Relaxed structures from a DFT study of interstitial H near the interface of SiO2 on the polar faces of Al0.25Ga0.75N

They can include metastable forms and reference structures, such as a clean host or a free molecule. Learned potentials proposed many of the starting structures, and made any amorphous part.

A periodic cell (Al40Ga118H13N150O146Si66, charge -1), relaxed in HSE06:
533
Lattice="11.0371 11.4701 0 -11.9201 11.4701 0 0.8757 -0.6175 24.9292" pbc="T T T"
N 1.847 20.309 0.441
N -2.996 7.185 0.509
N 2.291 8.84 0.452
N -3.437 18.651 0.488
N -6.87 11.059 0.588
N 4.609 11.058 0.593
N -2.092 4.16 0.682
N 3.282 5.716 0.717
N 0.147 6.448 0.703
N -6.064 7.931 0.686
N 5.413 7.927 0.688
N -2.533 15.627 0.682
N -5.694 16.362 0.742
N 5.788 16.364 0.745
N 2.843 17.186 0.713
N -0.293 17.914 0.696
N 1.019 3.394 0.847
N -0.735 9.563 0.847
N 7.767 10.314 0.837
N 0.579 14.863 0.85
N -1.179 21.031 0.835
N -1.124 1.137 0.927
N -3.712 10.322 0.851
N -10.059 11.881 0.868
N 1.423 11.881 0.875
N -1.562 12.608 0.936
N -4.714 13.374 0.871
N 6.764 13.374 0.868
N -7.804 14.165 0.955
N 3.676 14.166 0.961
Ga -1.197 7.714 1.238
Ga -7.398 9.295 1.212
Ga 4.082 9.294 1.218
Ga -3.906 16.878 1.246
Ga -1.639 19.18 1.226
Ga -0.34 4.7 1.334
Ga -3.464 5.409 1.254
Ga 1.908 7.031 1.263
Ga -4.276 8.514 1.314
Ga 7.206 8.508 1.304
Al -10.442 10.062 1.274
Al 1.039 10.063 1.285
Ga 6.338 11.553 1.346
Ga -8.193 12.316 1.306
Ga 3.288 12.318 1.314
Ga -0.781 16.169 1.332
Ga 1.466 18.501 1.257
Ga 2.771 3.974 1.424
Al 5.005 6.17 1.374
Al -2.006 10.857 1.432
Al 9.471 10.854 1.42
Ga -5.146 11.555 1.352
Ga -2.927 13.865 1.404
Ga 8.551 13.866 1.399
Ga 2.33 15.447 1.425
Al 4.564 17.644 1.373
Al 0.575 1.656 1.453
Al 0.137 13.126 1.462
Ga -6.029 14.64 1.5
Ga 5.451 14.642 1.5
N -3.467 5.452 3.236
N 1.952 7.013 3.248
N -1.225 7.722 3.211
N 7.135 8.483 3.246
N -7.393 9.226 3.208
N 4.085 9.226 3.215
N 1.082 9.983 3.2
N -3.909 16.918 3.231
N 1.51 18.483 3.239
N -1.668 19.188 3.198
N 0.639 21.452 3.187
N 0.605 1.648 3.312
N -0.331 4.694 3.277
N 4.984 6.217 3.271
N -4.343 8.486 3.256
N -2.056 10.796 3.303
N 9.419 10.796 3.289
N -5.172 11.561 3.298
N 6.308 11.561 3.292
N -8.215 12.325 3.276
N 3.263 12.328 3.285
N 0.166 13.118 3.322
N -2.971 13.879 3.344
N 8.506 13.881 3.338
N -0.773 16.162 3.275
N 4.543 17.69 3.271
N 2.786 3.999 3.355
N -6.035 14.677 3.409
N 5.444 14.68 3.409
N 2.345 15.473 3.356
Ga -1.164 20.97 3.84
Ga 1.008 3.441 3.937
Ga -2.11 4.213 3.916
Al 3.241 5.749 3.904
Ga 0.145 6.482 3.868
Ga -2.989 7.222 3.887
Al -6.081 7.989 3.862
Al 5.401 7.986 3.858
Al 2.363 8.757 3.875
Ga -0.72 9.503 3.854
Ga -3.844 10.277 3.906
Ga 7.635 10.274 3.897
Ga -6.932 11.019 3.912
Ga 4.551 11.021 3.91
Ga -9.993 11.798 3.862
Ga 1.488 11.8 3.873
Ga -1.621 12.598 3.915
Ga 9.857 12.597 3.905
Ga -7.822 14.123 3.941
Ga 3.657 14.131 3.943
Ga 0.568 14.915 3.941
Ga -2.55 15.683 3.916
Al -5.624 16.445 3.916
Al 5.855 16.449 3.918
Al 2.797 17.224 3.904
Ga -0.296 17.953 3.863
Ga -3.431 18.691 3.879
Al 1.92 20.227 3.867
Ga -4.736 13.345 3.963
Ga 6.744 13.347 3.959
N 3.207 5.755 5.804
N 0.161 6.453 5.838
N -2.986 7.244 5.833
N -6.095 8.024 5.769
N 5.383 8.023 5.765
N 2.375 8.736 5.8
N -0.736 9.513 5.799
N 7.585 10.308 5.844
N -10.013 11.811 5.802
N 1.467 11.811 5.82
N -1.634 12.588 5.846
N 9.842 12.589 5.832
N -5.626 16.44 5.808
N 5.854 16.444 5.809
N 2.763 17.229 5.803
N -0.279 17.923 5.83
N -3.432 18.712 5.823
N 1.934 20.207 5.782
N -1.184 20.98 5.778
N 0.969 3.45 5.864
N -2.066 4.219 5.858
N -3.889 10.311 5.856
N -6.915 11.004 5.873
N 4.564 11.008 5.873
N -4.76 13.31 5.894
N 6.716 13.314 5.89
N -7.836 14.115 5.878
N 3.642 14.125 5.881
N 0.529 14.922 5.868
N -2.505 15.688 5.858
Ga 0.58 1.623 6.441
Ga 2.755 3.956 6.449
Al -0.325 4.698 6.44
Al 1.902 6.979 6.414
Ga -1.208 7.738 6.438
Al -7.375 9.248 6.443
Al 4.113 9.251 6.436
Ga 1.025 10.026 6.435
Ga -2.085 10.787 6.423
Ga 9.394 10.785 6.409
Ga 0.139 13.103 6.448
Ga -2.971 13.873 6.444
Ga 8.509 13.872 6.439
Al -0.765 16.174 6.444
Al 1.46 18.461 6.417
Ga -1.65 19.208 6.43
Ga 0.58 21.493 6.42
Ga -3.431 5.463 6.509
Ga 4.984 6.245 6.497
Ga -4.334 8.507 6.481
Ga 7.145 8.506 6.475
Al -5.191 11.556 6.47
Al 6.293 11.559 6.461
Ga -8.256 12.306 6.473
Ga 3.231 12.318 6.468
Ga -6.056 14.656 6.486
Ga 5.425 14.662 6.486
Ga 2.312 15.439 6.458
Ga -3.871 16.932 6.504
Ga 4.538 17.716 6.5
N -0.331 4.672 8.32
N 1.903 6.959 8.316
N -7.345 9.216 8.349
N 4.141 9.224 8.348
N 9.38 10.78 8.329
N 6.275 11.581 8.349
N -0.769 16.144 8.325
N 1.459 18.446 8.313
N 0.597 1.586 8.373
N 2.786 3.916 8.384
N -1.242 7.759 8.377
N -4.373 8.479 8.436
N 7.096 8.479 8.431
N 1.022 10.082 8.403
N -2.089 10.777 8.353
N -5.203 11.575 8.361
N -8.293 12.343 8.43
N 3.194 12.361 8.428
N 0.162 13.061 8.386
N -2.981 13.861 8.358
N 8.494 13.865 8.352
N -6.093 14.693 8.438
N 5.387 14.702 8.439
N 2.34 15.402 8.395
N -3.923 16.905 8.45
N -1.69 19.221 8.359
N 0.566 21.551 8.357
N -3.481 5.44 8.458
N 5.029 6.24 8.489
N 4.584 17.705 8.485
Ga 0.087 6.463 8.922
Ga 2.353 8.753 8.905
Ga -1.655 12.577 8.948
Ga 9.819 12.572 8.938
Al -7.836 14.137 8.944
Al 3.644 14.161 8.946
Ga -0.348 17.948 8.926
Ga 1 3.39 9.006
Ga -2.098 4.167 9.011
Ga 3.248 5.679 9.034
Ga -0.774 9.529 9.018
Ga -3.868 10.284 8.982
Ga 7.614 10.284 8.968
Ga -6.953 11.011 9.009
Ga 4.534 11.029 8.997
Al -10.045 11.812 8.992
Al 1.458 11.845 8.973
Ga -4.747 13.373 9.014
Ga 6.73 13.379 9.006
Ga 0.558 14.874 9.021
Ga -2.536 15.64 9.009
Ga 2.792 17.179 9.049
Ga 1.881 20.255 8.952
Ga -1.21 21.001 9.009
Ga -3.003 7.231 9.091
Al -6.085 7.996 9.127
Al 5.394 8.003 9.14
Al -5.629 16.414 9.137
Al 5.845 16.424 9.145
Ga -3.445 18.703 9.078
N 0.123 6.497 10.838
N -1.66 12.589 10.848
N 9.801 12.593 10.838
N -7.863 14.15 10.795
N 3.613 14.183 10.799
N -0.314 17.973 10.841
N 0.966 3.328 10.94
N -2.077 4.108 10.924
N 2.311 8.7 10.861
N -3.84 10.297 10.893
N 7.616 10.3 10.877
N -10.051 11.838 10.893
N 1.468 11.848 10.916
N -4.689 13.373 10.95
N 6.776 13.381 10.941
N -2.513 15.578 10.92
N 1.842 20.22 10.87
N -1.24 21.026 10.929
N 3.174 5.719 11.02
N -2.971 7.23 11.029
N -0.75 9.57 11.007
N -6.997 10.982 11.004
N 4.482 11.01 10.985
N 0.524 14.788 10.963
N 2.721 17.219 11.038
N -3.446 18.697 11.009
N -6.127 8.043 11.075
N 5.31 8.073 11.116
N -5.632 16.39 11.095
N 5.847 16.404 11.113
Al 1.84 6.949 11.184
Al 1.394 18.481 11.224
Ga -8.264 12.374 11.289
Ga 3.268 12.422 11.331
Ga 1.053 10.044 11.363
Al 0.503 1.559 11.481
Ga -0.307 4.676 11.501
Ga -2.112 10.844 11.518
Ga 9.367 10.826 11.473
Ga -5.194 11.586 11.517
Ga 6.3 11.592 11.507
Al 0.06 13.027 11.511
Al -2.931 13.841 11.536
Al 8.537 13.836 11.531
Ga -0.747 16.168 11.5
Ga -4.289 8.538 11.649
Ga -6.118 14.537 11.601
Ga 5.367 14.557 11.601
Ga 2.718 3.867 11.651
Ga -3.336 5.406 11.689
Ga -1.191 7.73 11.717
Ga 7.185 8.545 11.653
Al -7.535 9.234 11.673
Al 3.924 9.317 11.692
Ga 2.271 15.377 11.663
Ga -3.781 16.879 11.673
Ga -1.651 19.237 11.677
Ga 0.52 21.516 11.679
Ga 4.957 6.216 11.792
Ga 4.507 17.705 11.82
O 0.206 1.13 13.126
O -0.204 12.431 13.124
O -6.662 13.587 13.109
O 4.802 13.602 13.106
H 2.779 3.757 13.175
O -0.071 5.177 13.224
H -0.944 7.876 13.228
O 2.928 9.586 13.192
O -2.602 13.62 13.225
O 8.786 13.626 13.233
H 2.336 15.245 13.186
O -0.495 16.635 13.231
H -1.459 19.322 13.196
H 0.43 21.499 13.21
O -8.209 9.051 13.27
O 6.451 11.347 13.267
O -4.993 11.371 13.275
O -2.742 5.29 13.399
O -3.915 8.914 13.406
O 7.559 8.921 13.41
O -3.174 16.764 13.376
O 5.007 6.131 13.621
O 9.088 11.076 13.625
O -2.389 11.059 13.678
O 4.541 17.664 13.656
Si -1.607 12.571 13.92
Si 9.835 12.604 13.897
Si -3.967 10.398 14.005
Si 7.529 10.415 13.987
Si -1.344 5.24 14.197
Si -1.782 16.737 14.181
Si -6.546 13.817 14.7
Si 4.881 13.788 14.71
Si 3.137 9.232 14.787
O 3.339 7.652 14.914
Si -8.209 9.171 14.879
O -5.447 15.023 14.856
Si 4.236 6.317 15.022
O 6.032 14.92 14.979
O 4.492 10.007 15.121
O -7.173 10.377 15.095
Si 3.917 17.782 15.138
O -1.19 3.986 15.206
O 3.119 5.152 15.229
O -1.304 6.532 15.212
O -8.046 14.129 15.232
O 3.386 14.189 15.188
O -1.668 15.491 15.206
O -1.749 18.033 15.187
O 2.681 16.714 15.269
O -0.834 1.443 15.441
O -1.223 12.952 15.443
O -7.731 7.761 15.451
O -4.496 10.449 15.537
O 7.052 10.514 15.537
O 1.276 3.15 15.639
O 5.265 12.492 15.583
O -6.006 12.622 15.642
O 0.814 14.725 15.691
Si 2.794 3.689 15.832
O -9.565 9.458 15.766
O 1.92 9.57 15.821
Si 2.35 15.236 15.841
Si 5.52 10.942 15.921
Si -5.978 11.039 15.925
Si -0.294 2.901 15.965
Si -0.757 14.434 15.981
O -4.051 17.059 15.98
O -3.518 5.448 16.077
Si -4.67 15.55 16.164
Si 6.863 15.421 16.269
Si -2.864 18.144 16.333
O -6.079 6.184 16.399
O 5.192 6.46 16.364
Si -2.389 6.609 16.389
O -2.766 8.196 16.611
O 8.713 8.259 16.565
O -0.524 9.651 16.705
O -0.948 21.143 16.701
O 7.92 14.325 16.808
O -3.64 14.462 16.766
Si 0.601 20.846 17.132
Si 1.023 9.408 17.171
O -5.818 15.684 17.305
O 3.016 3.799 17.41
Si -1.961 9.357 17.421
Si 9.534 9.385 17.405
O -6.327 10.662 17.447
O 2.658 15.275 17.408
O 5.17 10.643 17.459
O 5.798 15.517 17.497
O -0.642 2.988 17.558
O -1.165 14.515 17.56
Si 5.713 5.719 17.737
O -2.86 10.684 17.714
O 8.637 10.704 17.73
O -1.806 6.183 17.84
Si 5.381 17.04 17.843
O -2.331 17.662 17.786
O 0.677 19.411 17.94
O 1.145 7.966 17.956
Si -2.165 2.878 18.13
Si -2.706 14.418 18.094
O -9.934 10.528 18.191
O 1.498 10.562 18.229
O 7.032 6.265 18.566
O -4.359 6.179 18.65
Si 3.201 4.622 18.761
O 4.478 5.624 18.763
Si 2.798 16.084 18.773
O 4.107 17.044 18.824
O -1.531 8.893 18.916
O -2.875 13.038 18.896
O -1.982 20.34 18.892
O 1.916 5.574 18.993
Si -2.826 5.709 19.007
Si -6.408 11.065 18.998
Si 5.092 11.073 19.005
Si -3.35 11.511 19.046
O 8.711 13.003 18.988
O 1.515 17.041 18.963
Si -3.366 17.236 18.958
O -2.622 4.103 19.103
Si 8.155 11.5 19.08
O -3.186 15.623 19.084
O -7.337 12.388 19.166
O 4.133 12.375 19.17
Si 1.494 7.1 19.305
Si 1.031 18.546 19.282
O -4.91 11.489 19.367
O 6.585 11.535 19.359
Si -10.149 11.098 19.702
O 3.445 3.446 19.828
O -6.922 9.754 19.83
O 4.597 9.761 19.848
Si 1.33 11.103 19.754
O 2.988 14.903 19.841
O 2.158 1.184 19.906
O 2.747 7.843 20.001
O 1.718 12.655 19.958
O 2.254 19.31 20.011
O 11.281 10.851 20.128
Si -8.291 13.338 20.082
Si 3.195 13.332 20.099
Si -1.423 9.828 20.239
Si 10.068 9.802 20.214
O -0.183 10.846 20.214
O -2.7 10.789 20.344
O -2.897 17.945 20.326
O -0.226 18.309 20.308
O -2.381 6.42 20.379
O 0.256 6.926 20.363
O 8.763 10.721 20.367
Si -8.131 9.134 20.72
Si 3.384 9.135 20.73
O -9.25 10.296 20.779
O 2.259 10.289 20.79
Si -1.144 7.127 21.137
Si -1.613 18.57 21.089
O -1.324 8.715 21.384
O -1.699 20.164 21.358
O -7.599 13.371 21.538
O 3.909 13.378 21.542
O -6.138 11.226 22.113
O 5.346 11.226 22.122
O -7.816 8.685 22.259
O 3.68 8.684 22.271
Si -6.685 12.635 22.617
Si 4.808 12.638 22.628
O -1.761 17.926 22.607
O -1.279 6.492 22.661
O 5.358 4.208 23.224
O 1.587 7.311 23.243
O -5.312 8.636 23.164
O 6.175 8.634 23.172
O 4.921 15.673 23.225
O 1.135 18.778 23.237
O 0.018 4.258 23.294
O 2.759 4.713 23.343
O -0.429 15.729 23.294
O 2.323 16.181 23.337
O -1.288 1.922 23.383
O -2.693 4.114 23.379
O -4.052 6.264 23.402
O -5.495 13.418 23.393
O -1.723 13.386 23.383
O 5.998 13.418 23.405
O -3.14 15.57 23.378
O -4.503 17.732 23.398
O 1.542 0.879 23.509
O 4.688 6.616 23.546
O 8.755 8.335 23.541
Ga -5.463 10.37 23.535
Ga 6.017 10.366 23.543
O 1.104 12.346 23.515
O 4.255 18.083 23.54
Si 2.261 19.857 23.549
O -2.741 8.338 23.571
Si 2.714 8.388 23.557
O 10.331 10.358 23.638
O -3.722 10.91 23.585
O 7.757 10.909 23.583
Ga 1.191 5.575 23.677
Si -2.5 6.758 23.7
O -9.483 9.864 23.672
O 2.008 9.865 23.677
O -1.147 10.355 23.654
Ga -4.903 15.193 23.725
Ga 6.583 15.199 23.728
Ga 0.754 17.039 23.672
Si -2.947 18.223 23.676
Si -1.27 3.465 23.796
Si 4.207 5.084 23.845
Si -5.312 7.235 23.839
Si 6.162 7.232 23.842
O -7.799 12.119 23.755
O 3.684 12.126 23.759
Si -1.714 14.93 23.795
Si 3.771 16.552 23.841
Ga -0.205 0.6 23.877
Ga -0.642 12.068 23.885
Si -2.621 9.86 24.015
Si 8.859 9.856 24
Si -9.214 11.413 24.041
Si 2.272 11.414 24.048
H -0.356 20.511 24.745
H 1.922 2.759 24.753
H 0.088 9.044 24.758
H -3.879 12.726 24.777
H 7.596 12.729 24.775
H 1.483 14.222 24.756
H -6.829 13.589 24.873
H 4.649 13.589 24.879
